DFT-HSE06 predicts that a neutral Ni vacancy in RuNi4 in I4/m (30-atom cell, Ru-rich) (remark: doubtful: it includes the strain energy of another functional's geometry) has a defect formation energy of 1.87 eV.